Formula  Symmetry  Case  Theory  Calculated band gap [eV]
Cu2B2S3Se  P1  -  DFT-PBEsol  1.45
ZnGa2SiO6  P-6m2  P = 8 GPa  DFT (r2SCAN)  0.00